Pu2O2Se [P-3m1] was studied in HSE06, where its magnetic moment equals 2.00 μ_B/atom.

Ca2NiO4 [Fd-3m] (on the lattice of Sr2NiO4) was studied in r²SCAN, where its magnetic moment equals 0.57 μ_B/atom.

Zr2VN3 [Immm] (-0.5% uniaxial strain parallel to [100]) was studied in r²SCAN, where its magnetic moment equals 0.33 μ_B/atom.

Ir5CoAl4 [P4/mmm] (+1% biaxial strain in the (001) plane, other dimensions held) was studied in PBEsol, where its magnetic moment equals 0.28 μ_B/atom.

Within HSE06, CaSb2RuO6 [R3] (-1.5% uniaxial strain parallel to [0001]) is found to have a magnetic moment of 0.20 μ_B/atom.

Within HSE06, LiCrS2 [P-3m1] (cell parameters taken from LiCrSe2) is found to have a magnetic moment of 0.75 μ_B/atom.

RuMn [P4/mmm] was studied in r2SCAN+SOC, where its magnetic moment equals 0.00 μ_B/atom.

MnCo7 [Fm-3m] (-1% biaxial strain in the (110) plane) was studied in r²SCAN, where its magnetic moment equals 1.91 μ_B/atom.

Sr4CrFeO6 [C2/m] was studied in LDA, where its magnetic moment equals 0.00 μ_B/atom.

Within PBEsol+SOC, Fe3Mo [Pm-3n] (remark: doubtful) is found to have a magnetic moment of 1.41 μ_B/atom.

Within PBEsol, CrAlF6 [Fm-3m] (cell parameters taken from MoAlF6) is found to have a magnetic moment of 0.38 μ_B/atom.

Within r²SCAN, Li4CrFe3O8 [P2/m] (-2.4% equibiaxial strain in (001)) is found to have a magnetic moment of 1.12 μ_B/atom.

Within LDA, MnPd2Li [Fm-3m] (on the lattice of MnPd2Ga) is found to have a magnetic moment of 1.10 μ_B/atom.

Ta2MoPd9 [P4/mmm] (+2.4% equibiaxial strain in (001)) was studied in PBEsol (remark: doubtful), where its magnetic moment equals 0.32 μ_B/atom.

Ti2NbMoSe8 [Cm] (+1.5% biaxial strain in the (100) plane, other dimensions held) was studied in HISS, where its magnetic moment equals 0.25 μ_B/atom.

FeAu4Cu3 [Pmmm] was studied in HSE06 (remark: doubtful: it relaxed to a cell whose proportions differ from the given one's by over 8%), where its magnetic moment equals 0.42 μ_B/atom.

TiCr2Pt9 [P4/mmm] was studied in PBEsol, where its magnetic moment equals 0.46 μ_B/atom.

Within PBEsol, Ru2Co2Ag [I4mm] (remark: doubtful) is found to have a magnetic moment of 0.22 μ_B/atom.

Within PBEsol, Mo2V2FeCoGa2 [P-4m2] (on the lattice of Mo2Mn2FeCoGa2) is found to have a magnetic moment of 0.37 μ_B/atom.

Pd2NiIn [P4/mmm] (cell parameters taken from Pd2AuIn) was studied in MS1, where its magnetic moment equals 0.23 μ_B/atom.

TiNb2Mn3 [P4/mmm] was studied in vdW-DF, where its magnetic moment equals 0.03 μ_B/atom.

FePdNi [Cmcm] was studied in r²SCAN, where its magnetic moment equals 1.35 μ_B/atom.

Within SCAN, FeB-type MnB [Pnma] (+0.75% equibiaxial strain in (010)) is found to have a magnetic moment of 1.05 μ_B/atom. Measurements on unstrained MnB (Pnma) find a saturation moment per atom of 0.96 μB (0 K).

Within SCAN, MnAu4CuGa2 [P4/mmm] (remark: not the ground state) is found to have a magnetic moment of 0.51 μ_B/atom.